Simulation summary

[r²SCAN] pyrochlore Tl₂Ir₂O₇, neutral O vacancy defect: total magnetic moment difference (cell with one vacancy minus perfect cell) = -2.93 μB
[r²SCAN] Ta₄PtZn₂ intermetallic in P6/mmm, neutral Ta vacancy defect: total magnetic moment difference (cell with one vacancy minus perfect cell) = 0.00 μB
[r²SCAN] Ca₄Al₂Sb₂Se₃ in P6₃/mmc, neutral Se vacancy defect: total magnetic moment difference (cell with one vacancy minus perfect cell) = 0.00 μB
[r²SCAN] potassium sodium aluminum telluride KNa₃Al₄Te₆ in C2/m, neutral Al vacancy defect: total magnetic moment difference (cell with one vacancy minus perfect cell) = 0.00 μB
[r²SCAN] calcium tungsten oxide Ca₃WO₆ in R3, neutral O vacancy defect: total magnetic moment difference (cell with one vacancy minus perfect cell) = 0.00 μB
[r²SCAN] FeNi3Pt2 in Cmmm, neutral Fe vacancy: total magnetic moment difference (cell with one vacancy minus perfect cell) = -3.67 μB
[r2SCAN+rVV10] barium copper oxide Ba₂CuO₃ in Immm, neutral O vacancy defect: total magnetic moment difference (cell with one vacancy minus perfect cell) = 0.00 μB
[r²SCAN] mercury cadmium zinc sulfide Hg₂CdZnS₄ in P222₁, neutral Zn vacancy defect: total magnetic moment difference (cell with one vacancy minus perfect cell) = 0.00 μB
[r²SCAN] strontium gallium tantalum oxide Sr₂GaTaO₆ in I4/m, neutral O vacancy defect: total magnetic moment difference (cell with one vacancy minus perfect cell) = 0.00 μB
[r²SCAN] Th5N4H8 in P-1, neutral N vacancy: total magnetic moment difference (cell with one vacancy minus perfect cell) = 0.00 μB
[r2SCAN+rVV10] Ca₁₁LaCd₁₀As₉Se₉ in Cm, neutral Se vacancy defect: total magnetic moment difference (cell with one vacancy minus perfect cell) = 0.00 μB
[r2SCAN+rVV10] potassium palladium iodide K₈PdI₆ in Fm-3m, neutral I vacancy defect: total magnetic moment difference (cell with one vacancy minus perfect cell) = 1 μB